Calculated properties

Within vdW-DF, a neutral V_H center (site 3 of 4) in FH₄MnO₅P in P-1 (24-atom supercell) is found to have a net spin moment of the cell of 9 μB and a largest spin moment on one atom of 4.544 μB.

Within LC-ωPBE, an I_Se center (3-fold site) in Na₂Se₄TaV in P-6m2 (1 in every 16 substituted) (remark: doubtful) is found to have a net spin moment of the cell of 9 μB.

Within DFT-PBEsol, Cu substituting for Sn in La2Sn2O7 in Fd-3m (1 in 8) is found to have a net spin moment of the cell of 1 μB and a largest spin moment on one atom of 0.394 μB.

A neutral V_Al center (site 6 of 6) in Al₆As₃PSb₂ in P3m1 (48-atom supercell) was studied in r2SCAN+rVV10 (remark: doubtful), where its net spin moment of the cell equals 0.234 μB and its largest spin moment on one atom equals 0.048 μB.

Within DFT-r2SCAN, an As_O center (site 1 of 2) in red lead (Pb₃O₄) (1 in every 16 substituted) is found to have a net spin moment of the cell of 1 μB and a largest spin moment on one atom of 0.435 μB.

Within r2SCAN+D3(BJ)-ATM, Ba substituting for Na in NaC in Immm (1 in 16) (remark: doubtful: the moment doesn't fit the electron count, so bands are partly filled on this k-mesh) is found to have a net spin moment of the cell of 0.532 μB and a largest spin moment on one atom of 0.032 μB.

A neutral V_S center (site 5 of 6) in Hf₃S₆Se₂Zr in P3m1 (36-atom supercell) was studied in r2SCAN+D3(BJ) (remark: doubtful), where its net spin moment of the cell equals 0.144 μB and its largest spin moment on one atom equals 0.013 μB.

A Ru_Gd center in A-gadolinium oxide (1 in every 12 substituted) was studied in DFT-r2SCAN, where its net spin moment of the cell equals 78 μB and its largest spin moment on one atom equals 6.757 μB.

A neutral v_Fe center in iron vanadate in Imma (24-atom supercell) was studied in mTASK (remark: doubtful: the moment doesn't fit the electron count, so bands are partly filled on this k-mesh), where its net spin moment of the cell equals 3.414 μB and its largest spin moment on one atom equals 3.732 μB.

A neutral Ca-on-Bi antisite in BaCaBiBr in R-3m (32-atom cell) was studied in DFT-PBEsol, where its net spin moment of the cell equals 1 μB and its largest spin moment on one atom equals 0.162 μB.

A neutral V_Br center in BrIKRb in P4/mmm (32-atom supercell) was studied in DFT-PBEsol (remark: doubtful: the moment doesn't fit the electron count, so bands are partly filled on this k-mesh), where its net spin moment of the cell equals 0.758 μB and its largest spin moment on one atom equals 0.007 μB.

Within DFT-PBEsol, a Sc_Ca center in CaCr₂O₆ in C2/m (1 in every 4 substituted) is found to have a net spin moment of the cell of 9 μB and a largest spin moment on one atom of 1.142 μB.

Within r2SCAN+rVV10, a neutral V_N center (site 2 of 2) in MnN₃Sr₃ in Cmcm (28-atom supercell) is found to have a net spin moment of the cell of 1 μB and a largest spin moment on one atom of 2.819 μB.

A neutral Se_Ag center (site 2 of 2) in Ag₂K₂Se₄Ti in C222 (36-atom supercell) was studied in DFT-PBEsol, where its net spin moment of the cell equals 0.999 μB and its largest spin moment on one atom equals 0.170 μB.

Within DFT-r2SCAN, a neutral Ni vacancy in ScNiAlO4 in Imma (28-atom cell) (remark: not the ground state) is found to have a net spin moment of the cell of 4 μB and a largest spin moment on one atom of 1.611 μB.

A neutral V_Te center in IScTe in P3m1 (27-atom supercell) was studied in HLE17, where its net spin moment of the cell equals 2 μB and its largest spin moment on one atom equals 0.453 μB.

Within DFT-r2SCAN, a neutral V_Br center (5-fold site) in Br₃Cu₂Rb in Cmcm (24-atom supercell) is found to have a net spin moment of the cell of 1 μB and a largest spin moment on one atom of 0.126 μB.

A neutral Mg vacancy (site 1 of 3) in Mg3CdZn4O8 in P3m1 (48-atom cell) was studied in DFT-PBEsol (remark: doubtful: the moment doesn't fit the electron count, so bands are partly filled on this k-mesh), where its net spin moment of the cell equals 1.693 μB and its largest spin moment on one atom equals 0.278 μB.

A neutral V_O center (next to 1 Mo) in In₂MoO₈Sb in Cmmm (24-atom supercell) was studied in DFT-PBEsol (remark: not the ground state; doubtful), where its net spin moment of the cell equals 0.118 μB and its largest spin moment on one atom equals 0.034 μB.

Within DFT (LDA), a Bi_Cr center (site 2 of 2) in Cl₃CrRb in C2/c (1 in every 8 substituted) (remark: not the ground state) is found to have a net spin moment of the cell of 29 μB and a largest spin moment on one atom of 4.031 μB.

Within r2SCAN+D3(BJ), a Sn_Bi center in BiCa₂O₆Sc in P2₁/c (1 in every 4 substituted) is found to have a net spin moment of the cell of 1 μB and a largest spin moment on one atom of 0.166 μB.

An In_Hg center in CdCsHgRbSb₂ in P3m1 (1 in every 4 substituted) was studied in DFT-HSE06 (remark: doubtful: a missing or small moment may come from starting with too little spin, or none), where its net spin moment of the cell equals 0.000 μB and its largest spin moment on one atom equals 0.000 μB.

Within DFT-HSE06, a Gd_Ca center in cubic calcium metasilicate perovskite in Pm-3m (1 in every 8 substituted) (remark: doubtful) is found to have a net spin moment of the cell of 7.25 μB and a largest spin moment on one atom of 6.897 μB.

Within r2SCAN+rVV10, a P_S center (site 1 of 2) in scandium(III) sulfide in C2/c (1 in every 30 substituted) is found to have a net spin moment of the cell of 1 μB and a largest spin moment on one atom of 0.524 μB.